Simulation summary

r2SCAN run on Ca2I6Sn (R-3m, rhombohedral) finished: electron effective mass = 0.41 mₑ
PBEsol run on BaLaNbO6Zn (P1, triclinic), uniaxial strain ε = -2% along [001] finished: maximum distance from Ba to its first-shell neighbors = 3.157 Å, mean lateral strain ε_lat = 0.732 %
r2SCAN run on Co2Mo3V4 (P-3m1, trigonal), at 8 gigapascals finished: volume = 12.9 Å^3/atom
r2SCAN run on Mo2Nb3W6 (C2/m, monoclinic), at the lattice parameters of V3W6Mo2 finished: density of states N(E) averaged over approximately EF ± 0.4 eV = 0.407 states/eV per atom